Within r²SCAN, Mg31Pd2Zr15O64 (P1) is found to have a density ρ of 3.89 g/cm^3, an energy relative to competing phases of 117 meV per atom and a cohesive energy per atom of 5.99 eV atom⁻¹.
Nb6Ni16Ge3As4 (R-3m) was studied in r²SCAN, where its density ρ equals 9.02 g/cm^3, its energy relative to competing phases equals 73 meV per atom, its cohesive energy per atom equals 5.03 eV atom⁻¹ and its D(EF) equals 0.55 per eV per atom.
Within r²SCAN, NbIr3PdAl (C2/m) is found to have a density ρ of 15.12 g/cm^3, an energy relative to competing phases of 76 meV per atom, a cohesive energy per atom of 6.63 eV atom⁻¹ and a D(EF) of 0.33 per eV per atom.
Within r2SCAN+rVV10, Yb(OH)Cl (P63mc) is found to have a density ρ of 6.06 g/cm^3, an energy relative to competing phases of 76 meV per atom and a cohesive energy per atom of 4.50 eV atom⁻¹.
In experiments on LiBr (Fm-3m), the density is 3464 kg/m³ (298 K) and the cohesive energy is 622.48 kJ/mol (298.15 K, atomisation enthalpy at 298 K). Within r2SCAN+rVV10, wurtzite lithium bromide (P63mc) is found to have a density ρ of 2.94 g/cm^3, an energy relative to competing phases of 13 meV per atom and a cohesive energy per atom of 3.27 eV atom⁻¹.
Within GGA-PBEsol, YBe2F7 (Pa-3) is found to have a density ρ of 2.39 g/cm^3.
Within r²SCAN, RbPd2 (Fd-3m) is found to have a density ρ of 7.79 g/cm^3, a cohesive energy per atom of 2.92 eV atom⁻¹ and a D(EF) of 0.661 per eV per atom.
Within r2SCAN+U, NiVO4 (Cmcm) is found to have a density ρ of 4.30 g/cm^3.
K2Hf2Se5 (Cmc21) was studied in r²SCAN, where its density ρ equals 5.28 g/cm^3, its energy relative to competing phases equals 75 meV per atom and its cohesive energy per atom equals 4.50 eV atom⁻¹.
Within r2SCAN+rVV10, HgGa2Se2S2 (P-4m2) is found to have a density ρ of 5.45 g/cm^3, an energy relative to competing phases of 162 meV per atom and a cohesive energy per atom of 3.10 eV atom⁻¹.
When La (P63/mmc) is measured, the density is 6.15 g/cm³ (hexagonal) and the cohesive energy is 4.47 eV per atom (0 K). Within r²SCAN, dhcp lanthanum metal is found to have a density ρ of 6.19 g/cm^3, an energy relative to competing phases of 0 meV per atom, a cohesive energy per atom of 3.93 eV atom⁻¹ and a D(EF) of 1.63 per eV per atom.
Pt2Ti4N3 (P-3m1) was studied in r²SCAN, where its density ρ equals 9.94 g/cm^3, its energy relative to competing phases equals 86 meV per atom, its cohesive energy per atom equals 6.48 eV atom⁻¹ and its D(EF) equals 0.50 per eV per atom.
Al6C5 (C2/m) was studied in r²SCAN, where its density ρ equals 3.02 g/cm^3 and its cohesive energy per atom equals 5.50 eV atom⁻¹.
Within r2SCAN+rVV10, KMg5InO7 (P2/m) is found to have a density ρ of 4.33 g/cm^3, an energy relative to competing phases of 69 meV per atom and a cohesive energy per atom of 4.96 eV atom⁻¹.
Within r2SCAN+rVV10, Sr2AlSi (R3m) is found to have a density ρ of 2.92 g/cm^3, an energy relative to competing phases of 106 meV per atom, a cohesive energy per atom of 3.46 eV atom⁻¹ and a D(EF) of 0.56 per eV per atom.
ZrAu (P4/mmm) was studied in r²SCAN, where its density ρ equals 11.93 g/cm^3, its cohesive energy per atom equals 4.90 eV atom⁻¹ and its D(EF) equals 0.88 per eV per atom.
Within HSE, TiC53 (F-43m) is found to have a density ρ of 3.63 g/cm^3 and an energy relative to competing phases of 274 meV per atom.
Within r²SCAN, Hf4ReMnIr2 (R-3m) is found to have a density ρ of 16.46 g/cm^3, an energy relative to competing phases of 22 meV per atom, a cohesive energy per atom of 7.02 eV atom⁻¹ and a D(EF) of 0.13 per eV per atom.
Within r²SCAN, Bi6IrO12 (R-3) is found to have a density ρ of 9.44 g/cm^3, an energy relative to competing phases of 17 meV per atom and a cohesive energy per atom of 4.07 eV atom⁻¹.
Within r²SCAN, Ni9Au2O13 (Cm) is found to have a density ρ of 7.18 g/cm^3, an energy relative to competing phases of 104 meV per atom, a cohesive energy per atom of 4.48 eV atom⁻¹ and a D(EF) of 0.19 per eV per atom.
Mg3VS4 (Cmmm) was studied in r²SCAN, where its density ρ equals 3.04 g/cm^3, its energy relative to competing phases equals 32 meV per atom and its cohesive energy per atom equals 4.26 eV atom⁻¹.
Within r²SCAN, TlAuS2 (P4212) is found to have a density ρ of 7.60 g/cm^3, an energy relative to competing phases of 10 meV per atom and a cohesive energy per atom of 3.11 eV atom⁻¹.
ZnGeO3 (zinc metagermanate) (C2/c) was studied in r²SCAN, where its density ρ equals 5.93 g/cm^3 and its cohesive energy per atom equals 4.53 eV atom⁻¹.
Within r²SCAN, YZr11N16 (Pm) is found to have a density ρ of 6.17 g/cm^3, an energy relative to competing phases of 68 meV per atom, a cohesive energy per atom of 6.86 eV atom⁻¹ and a D(EF) of 0.23 per eV per atom.
ScAlSe3 (C2/m) was studied in r²SCAN, where its density ρ equals 4.19 g/cm^3, its energy relative to competing phases equals 58 meV per atom and its cohesive energy per atom equals 4.49 eV atom⁻¹.
Within r²SCAN, PdSn7Si16O48 (P2) is found to have a density ρ of 4.14 g/cm^3, an energy relative to competing phases of 63 meV per atom and a cohesive energy per atom of 5.79 eV atom⁻¹.
Ba4Nb9O16 (I4/mmm) was studied in r²SCAN, where its density ρ equals 6.77 g/cm^3, its energy relative to competing phases equals 27 meV per atom, its cohesive energy per atom equals 6.61 eV atom⁻¹ and its D(EF) equals 0.17 per eV per atom.
Within r²SCAN, Cu7HgTeI7 (R3m) is found to have a density ρ of 6.04 g/cm^3, an energy relative to competing phases of 50 meV per atom and a cohesive energy per atom of 2.60 eV atom⁻¹.
Li3La3Sb4 (I-43d) was studied in r2SCAN+rVV10, where its density ρ equals 6.10 g/cm^3, its energy relative to competing phases equals 179 meV per atom and its cohesive energy per atom equals 3.91 eV atom⁻¹.
Within r²SCAN, Ta13Fe2 (Pnnm) is found to have a density ρ of 15.68 g/cm^3, an energy relative to competing phases of 42 meV per atom, a cohesive energy per atom of 7.51 eV atom⁻¹ and a D(EF) of 0.73 per eV per atom.
MnAs2O6 (P-31m) was studied in r2SCAN+U, where its density ρ equals 5.29 g/cm^3 and its energy relative to competing phases equals -57 meV per atom.
Within r²SCAN, Ca4P2S (Cmmm) is found to have a density ρ of 2.11 g/cm^3, an energy relative to competing phases of 183 meV per atom, a cohesive energy per atom of 4.05 eV atom⁻¹ and a D(EF) of 0.10 per eV per atom.